Calculated properties

crystal  space group  case  functional  remark  result
gurimite (barium orthovanadate)  -  P dopant on an O site (5-fold site), x_P = 12.5%  PBEsol  -  total spin moment ms of the cell 1 μ_B; largest local magnetic moment (spin contribution) 0.409 μ_B
Rb2Mn3O4  #2  Al dopant on a Mn site (site 2 of 2), 1 out of 12  r²SCAN  not the ground state  total spin moment ms of the cell 54 μ_B; largest local magnetic moment (spin contribution) 4.168 μ_B
tetragonal strontium molybdate  -  Zn dopant on a Mo site, 1 out of 8  r²SCAN  -  total spin moment ms of the cell 4 μ_B; largest local magnetic moment (spin contribution) 0.814 μ_B
Cu4Al7NiO16  #35  small pair separation  HSE06  doubtful  total spin moment ms of the cell 6 μ_B; largest local magnetic moment (spin contribution) 0.834 μ_B
NaFeSe2O8  C2/m  F substituting for O (site 3 of 3), 1 in 24  r²SCAN  -  total spin moment ms of the cell 14 μ_B; largest local magnetic moment (spin contribution) 3.921 μ_B
BeZnI4  I222  In substituting for Zn, 1 in 8  LDA  -  total spin moment ms of the cell 1.002 μ_B; largest local magnetic moment (spin contribution) 0.254 μ_B
chalcopyrite copper aluminium diselenide  -  Ni dopant on a Cu site, x_Ni = 25%  mBJ  -  total spin moment ms of the cell 1 μ_B; largest local magnetic moment (spin contribution) 0.940 μ_B
In7PAs4Sb2  #160  neutral vacancy on the In sublattice (site 1 of 7), 42-site supercell  r²SCAN  doubtful: the moment doesn't fit the electron count, so bands are partly filled on this k-mesh  total spin moment ms of the cell 1.669 μ_B; largest local magnetic moment (spin contribution) 0.343 μ_B
VPd3  #221  La dopant on a vanadium site, 1 out of 8  optB88-vdW  doubtful  total spin moment ms of the cell 9.071 μ_B
CdHgZn4S6  P3m1  neutral H interstitial, 36-atom cell  TASK  -  total spin moment ms of the cell 1 μ_B; largest local magnetic moment (spin contribution) 0.218 μ_B
Si2N2O  Cmc21  Nb substituting for Si, 1 in 16  r²SCAN  -  total spin moment ms of the cell 1 μ_B
CuCd2GaS4  #8  Ge dopant on a Ga site, 1 out of 4  PBEsol  doubtful  total spin moment ms of the cell 0.333 μ_B; largest local magnetic moment (spin contribution) 0.054 μ_B
CsPO3 (cesium metaphosphate)  #62  neutral vacancy on the Cs sublattice, 40-site supercell  SCAN+rVV10  -  total spin moment ms of the cell 1 μ_B; largest local magnetic moment (spin contribution) 0.090 μ_B
FrIBrCl  #160  Se dopant on an I site, 1 out of 8  PBEsol  -  total spin moment ms of the cell 1 μ_B; largest local magnetic moment (spin contribution) 0.431 μ_B
La2GeMoO8  #82  neutral vacancy on the Ge sublattice, 48-site supercell  PBEsol+SOC  -  total spin moment ms of the cell 3.978 μ_B; largest local magnetic moment (spin contribution) 0.611 μ_B; maximum on-site orbital magnetic moment (absolute value) 0.004 μ_B
CsNaTiO3  Cmcm  Ga substituting for Ti, 1 in 8  optB88-vdW  -  total spin moment ms of the cell 1.001 μ_B; largest local magnetic moment (spin contribution) 0.511 μ_B